Task: estimate the r²SCAN+U result for triclinic CaVF₆ in No. 2.
Answer: magnetization M 0.12 μB/atom

Task: estimate the r2SCAN result for MgCr3VS8 in R3m.
Answer: magnetization M 0.69 μB/atom